DFT results

Crystal & System & Method & Remark & Result \\
\hline
CH₂C adsorbed on the Rh (100) facet & - & rev-vdW-DF2 & this method missed its lab check & E_form using CH₄ gas and H₂ gas as references 1.41 eV \\
HCOO on (CH₃)₃CN-precovered Mo(110) (2.9 (CH₃)₃CN/nm²) & cell cross-section 1.75 nm^2 & rev-vdW-DF2 & this method missed its lab check on clean surfaces & E_form (ref. H₂O(g), CH₄(g), H₂(g)) 0.01 eV \\
CH₂OH on CH₂CHCH₂-precovered Ir(111) (2.9 CH₂CHCH₂/nm²) & cell cross-section 1.03 nm^2 & rev-vdW-DF2 & this method missed its lab check on clean surfaces & E_form (ref. CH₄(g), H₂O(g), H₂(g)) 1.08 eV; shift in adsorption energy vs. the clean surface (positive if weaker) 0.33 eV \\
Hf(HN(CH3)2)(N(CH3)2)3N adsorbed on Hf/N-terminated HfN(100) & - & optB88-vdW//rev-vdW-DF2 & the same calculation in rev-vdW-DF2 missed its lab check & ΔE_form (ref. Hf(s), CH₄(g), NH₃(g), H₂(g)) 0.53 eV \\